With SCAN+rVV10, we obtain for MnSn₆ (space group Cmcm) (at 4 GPa) an average DOS within approximately ±0.4 eV of the Fermi level of 0.520 states/eV per atom, a spin polarization around the Fermi energy of -9.12 % and a maximum site-projected spin moment of 3.757 μB.
Calculations on Ta₃WB₄ (space group Pm) with DFT-PBEsol yield an average DOS within approximately ±0.4 eV of the Fermi level of 0.275 states/eV per atom and a ΔE vs. Cm order of -0.209 meV atom⁻¹.